Calculated properties

Mg2SrN2 (P-3m1)
functional: DFT-HSE06
ΔEf: -0.71 eV per atom

Mo2CuTmO8 (P2/c)
functional: DFT-r2SCAN
ΔEf: -2.35 eV per atom